First-principles data

| Compound | System | Functional | Remark | Result |
|---|---|---|---|---|
| (OH + H)/Si(100)-(2×1) (one pair per dimer, all OH on one side of the row) | O atom (in a molecule with no bond to the surface; bonded to C; accepting an H bond from O) of intact adsorbed HCOOH, adsorbed at a surface density of 0.85 × 10¹⁴ per cm² | PBEsol ΔSCF on r²SCAN+rVV10 geometries | at best metastable, as a reacted form is lower; less sure, as electrons probably drifted into a level that the hole pulls down | O 1s binding energy (referenced to the vacuum level of the adsorbate-free surface, calibrated to one measured line) 536.95 eV |
| hydroxylated monoclinic HfO₂ (1̄11) facet with 2.3 terminal OH and 2.3 μ-OH groups per nm² | surface O atom (bonded to Mo of the adsorbate; accepting an H bond from O; 0.8 Å above the adsorbate-free surface's top heavy atom) beside the adsorbed product of the step O-H* + MoCl5 → O-MoCl4* + HCl, adsorbed at a surface density of 0.76 × 10¹⁴ per cm² | PBEsol ΔSCF on r²SCAN+rVV10 geometries | its lab check passed, but had no case like this; the product may have lower forms | O 1s binding energy (referenced to the vacuum level of the adsorbate-free surface, calibrated to one measured line) 536.41 eV; EB(O 1s) − EB(substrate O 1s) 1.07 eV |
| bare non-crystalline InGaZnO₄ | O atom (bonded to C, and to Zn of the surface) of intact adsorbed Mo(CO)6, adsorbed at a surface density of 0.86 × 10¹⁴ per cm² | HSE06 ΔSCF on r²SCAN+rVV10 geometries | its lab check passed, but had no case like this; one small patch, and a learned potential made the glass | O 1s binding energy (referenced to the vacuum level of the adsorbate-free surface, calibrated to one measured line) 539.74 eV; EB(O 1s) − EB(substrate O 1s) 3.69 eV |
| surface-hydroxylated (0001) α-Al₂O₃ (areal density of bridging OH = 15.3 nm⁻²) | surface O atom (bonded to H and 2 Al, and to Ru of the adsorbate; donating 2 H bonds to O; 0.1 Å above the adsorbate-free surface's top heavy atom) beside the adsorbed product of the step Ru(chd)(CO)3 → Ru(chd)(CO)2* + CO (chd = 1,3-cyclohexadiene), adsorbed at a surface density of 0.73 × 10¹⁴ per cm² | HSE06 ΔSCF on r²SCAN+rVV10 geometries | its lab check passed, but had no case like this; the product may have lower forms | O 1s binding energy (referenced to the vacuum level of the adsorbate-free surface, calibrated to one measured line) 535.54 eV; EB(O 1s) − EB(substrate O 1s) 1.38 eV |
| bare anatase TiO2(101) | - | r²SCAN ΔSCF on r²SCAN+rVV10 geometries | - | binding energy Eb of the 1s level of interior oxygen approximately 6 Å deep (with respect to the vacuum level, aligned to one measured peak) 535.58 eV |
| SiO₂(101) (α-cristobalite, single SiOH: 4.9 nm⁻²) | O atom (in a molecule with no bond to the surface; bonded to H and C; accepting an H bond from O, donating an H bond to O) of intact adsorbed hexafluoroacetylacetone (enol), adsorbed at a surface density of 0.61 × 10¹⁴ per cm² | r²SCAN ΔSCF on r²SCAN+rVV10 geometries | its lab check passed, but had no case like this | O 1s binding energy (referenced to the vacuum level of the adsorbate-free surface, calibrated to one measured line) 540.51 eV; EB(O 1s) − EB(substrate O 1s) 2.54 eV; O 1s BE shift from the substrate line (initial-state part only) 2.56 eV; core-hole screening contribution to the O 1s BE shift relative to the substrate signal -0.02 eV |
| bare β-Ga₂O₃ (010) surface | surface O atom (bonded to 2 Ga, and to Hf of the adsorbate; 0.1 Å above the adsorbate-free surface's top heavy atom) beside the adsorbed product of the step HfCl4 → HfCl3* + Cl*, adsorbed at a surface density of 0.73 × 10¹⁴ per cm² | PBEsol ΔSCF on r²SCAN+rVV10 geometries | its lab check passed, but had no case like this; the surface is metastable, as it has a lower form; the product may have lower forms | O 1s binding energy (referenced to the vacuum level of the adsorbate-free surface, calibrated to one measured line) 537.27 eV; EB(O 1s) − EB(substrate O 1s) 0.85 eV |
| pristine Cu(111) | O atom (in C5MoO5; bonded to C; one of 5 alike) of the adsorbed product of the step Mo(CO)6 → Mo(CO)5* + CO*, adsorbed at a surface density of 1.14 × 10¹⁴ per cm² | PBEsol ΔSCF on r²SCAN+rVV10 geometries | its lab check passed, but had no case like this; the product may have lower forms | binding energy Eb of the oxygen 1s level with respect to the Fermi energy after calibration to one experimental line 532.37 eV |
| pristine Ru(0001) | O atom (in O2Ru; bonded to Ru, and to Ru of the surface) of reacted RuO4 (split into O2Ru (on Ru) and 2 × O (on Ru)), adsorbed at a surface density of 0.99 × 10¹⁴ per cm² | r²SCAN ΔSCF on r²SCAN+rVV10 geometries | its lab check passed, but had no case like this; other products may be lower | binding energy Eb of the oxygen 1s level with respect to the Fermi energy after calibration to one experimental line 529.61 eV |
| gaseous acetic acid (AcOH) | O atom (bonded to H and C), isolated molecule | r²SCAN ΔSCF on r²SCAN+rVV10 geometries | - | binding energy Eb of the oxygen 1s level with respect to the vacuum level on a scale anchored to one measured peak 540.14 eV; O 1s BE shift from O with 2 bonded H neighbors in H₂O vapor 0.24 eV; initial-state contribution to the O 1s core-level shift relative to O bonded to 2 H in gas-phase H₂O 1.29 eV; final-state term of ΔBE(O 1s) vs. gas-phase H₂O (reference O bonded to 2 H) -1.05 eV |
| gaseous triisopropoxyborane (B(OiPr)3) | O atom (bonded to B and C; one of 3 alike), isolated-molecule calculation | r²SCAN ΔSCF on r²SCAN+rVV10 geometries | - | binding energy Eb of the oxygen 1s level with respect to the vacuum level on a scale anchored to one measured peak 537.63 eV; O 1s BE shift from O with 2 bonded H neighbors in H₂O vapor -2.26 eV; initial-state contribution to the O 1s core-level shift relative to O bonded to 2 H in gas-phase H₂O -0.31 eV; final-state term of ΔBE(O 1s) vs. gas-phase H₂O (reference O bonded to 2 H) -1.95 eV |
| β-Si₃N₄ (0001) facet functionalized with NH₂ at 6.0/nm² and NH at 6.0/nm² | O atom (in C9H21O3Ti; bonded to C and Ti; one of 3 alike) of the adsorbed product of the step N-H* + Ti(OiPr)4 → N-Ti(OiPr)3* + iPrOH, adsorbed at a surface density of 0.67 × 10¹⁴ per cm² | r²SCAN ΔSCF on r²SCAN+rVV10 geometries | its lab check passed, but had no case like this; the product may have lower forms | O 1s binding energy (referenced to the vacuum level of the adsorbate-free surface, calibrated to one measured line) 535.42 eV |
| bare TiN(100) surface | O atom (bonded to C, and to Ti of the surface) of intact adsorbed butanal, adsorbed at a surface density of 0.86 × 10¹⁴ per cm² | RPBE ΔSCF on r²SCAN+rVV10 geometries | its lab check passed, but had no case like this | binding energy Eb of the oxygen 1s level with respect to the Fermi energy after calibration to one experimental line 530.49 eV |
| Mo(110) surface with a 1/2 ML (2×1) oxygen overlayer in threefold sites | O atom (bonded to C, and to 2 Mo of the surface) of intact adsorbed tBuCOOH, adsorbed at a surface density of 0.89 × 10¹⁴ per cm² | RPBE ΔSCF on r²SCAN+rVV10 geometries | its lab check passed, but had no case like this | binding energy Eb of the oxygen 1s level with respect to the Fermi energy after calibration to one experimental line 532.55 eV |
| gaseous ethylene glycol | O atom (bonded to H and C; O-C 1.43 Å), isolated-molecule calculation | RPBE ΔSCF on r²SCAN+rVV10 geometries | - | binding energy Eb of the oxygen 1s level with respect to the vacuum level on a scale anchored to one measured peak 539.12 eV; O 1s BE shift from O with 2 bonded H neighbors in H₂O vapor -0.78 eV |
| hydroxylated wurtzite ZnO(0001), with 5.6 bridging OH per nm² | surface O atom (bonded to 2 H and Zn; donating 2 H bonds to O; 0.6 Å above the adsorbate-free surface's top heavy atom) beside reacted BCl3 (split into BCl (on O) and 2 × Cl (on Zn)), coverage 0.92 per nm² | PBEsol ΔSCF on r²SCAN+rVV10 geometries | its lab check passed, but had no case like this; the slab has an unscreened polarization field; the slab's own field lowers the top's lines by roughly 0.2 eV against the substrate's; other products may be lower | O 1s binding energy (referenced to the vacuum level of the adsorbate-free surface, calibrated to one measured line) 536.08 eV; EB(O 1s) − EB(substrate O 1s) 2.55 eV |
| Ir(111)-(2×2)-O (θ = 1/4, fcc sites) | O atom (in C6H15O3Si; bonded to C and Si; one of 2 alike) of reacted Si(OEt)4 (split into C6H15O3Si (on Ir and O) and C2H5O (on Ir)), adsorbed at a surface density of 0.98 × 10¹⁴ per cm² | r²SCAN ΔSCF on r²SCAN+rVV10 geometries | its lab check passed, but had no case like this; other products may be lower | binding energy Eb of the oxygen 1s level with respect to the Fermi energy after calibration to one experimental line 531.38 eV |
| bare NiAl(110) surface | O atom (bonded to C and Si, and to Al of the surface; O-C 1.45 Å, O-Si 1.74 Å, O-surface Al 2.07 Å) of intact adsorbed Si(OEt)4, adsorbed at a surface density of 1.08 × 10¹⁴ per cm² | r²SCAN ΔSCF on r²SCAN+rVV10 geometries | its lab check passed, but had no case like this; partly dissociated, with a bond stretched by over 18% | binding energy Eb of the oxygen 1s level with respect to the Fermi energy after calibration to one experimental line 532.53 eV |
| bare RuAl(110) | O atom (bonded to C, and to Al and Ru of the surface) of intact adsorbed hexafluoroacetylacetone (enol), coverage 1.00 per nm² | r²SCAN ΔSCF on r²SCAN+rVV10 geometries | its lab check passed, but had no case like this | binding energy Eb of the oxygen 1s level with respect to the Fermi energy after calibration to one experimental line 531.52 eV |
| gaseous tricarbonyl(nitrosyl)cobalt (Co(CO)3(NO)) | O atom (bonded to N), isolated molecule | PBEsol ΔSCF on r²SCAN+rVV10 geometries | - | binding energy Eb of the oxygen 1s level with respect to the vacuum level on a scale anchored to one measured peak 540.39 eV; O 1s BE shift from O with 2 bonded H neighbors in H₂O vapor 0.49 eV |
| clean NiSi(010) (Pnma setting, b the shortest axis) | O atom (bonded to 2 Si of the surface) of adsorbed atomic O, adsorbed at a surface density of 0.89 × 10¹⁴ per cm² | r²SCAN ΔSCF on r²SCAN+rVV10 geometries | its lab check passed, but had no case like this; the thin slab distorts; the surface is metastable, as it has a lower form; a bond of the surface opens | binding energy Eb of the oxygen 1s level with respect to the Fermi energy after calibration to one experimental line 530.41 eV |